When ZnSnF6 [P-31c] is calculated with r²SCAN, the per-atom electron population of the occupied F(2p) states is 5.7 and the VBM-referenced center of mass of the occupied F 2p partial DOS is -2.07 eV.
When Sn2BiAs [R-3m, No. 166] is calculated with r2SCAN+rVV10, the elastic stiffness C11 is 97.0 GPa, the elastic stiffness C12 is 39.5 GPa, the elastic stiffness C13 is 52.7 GPa, the elastic stiffness C33 is 78.4 GPa, the elastic stiffness C44 is 41.8 GPa and the elastic stiffness C14 is 22.6 GPa.
We ran HSE06 on RaMn2As2 [I4/mmm, No. 139] and found that its calculated E_gap is 1.10 eV.
We ran r²SCAN on Ca8Cu2In [C2/m] and found that its abs. cross section per particle volume (small sphere in water, 400–700 nm) is 47 μm²/μm³ and its abs. cross section per particle volume (small sphere in water, 700–1350 nm) is 5.7 μm²/μm³.
When Eu4Mg3H14 [P-62m, No. 189] is calculated with r²SCAN, the ratio of bulk modulus to shear modulus is 1.47, the compressional wave velocity is 4.37 km s⁻¹, the speed of sound (transverse waves) is 2.61 km s⁻¹, the vm is 2.89 km s⁻¹, the Debye temperature θD is 377 K and the minimum lattice thermal conductivity κ_min is 1.0 W/(m K).
When ZnSO4 [Pnma] is calculated with r²SCAN, the CBM effective mass is 0.48 m_0.
When AcGaIrO6 [P312] is calculated with r²SCAN, the volume per atom is 13.9 A^3/atom.
We ran r2SCAN+rVV10 on LiH2I [Cmcm, No. 63] and found that its volume per atom is 19.8 A^3/atom.